Simulation summary

Within r2SCAN+rVV10, Cl2 Fe1 [No. 166] (remark: without LO-TO splitting) is found to have a highest zone-center phonon frequency of 278 cm-1.
Bi1 Mn2 O6 Sc1 [No. 146] was studied in SevenNet-l3i5 (machine-learned potential) (remark: without LO-TO splitting), where its highest zone-center phonon frequency equals 502 cm-1.